TaPt2 (110) surface in I4/mmm, #139, t_film = 7.2 Å
functional: HSE03+SOC
computed electronic band gap: 0.0 eV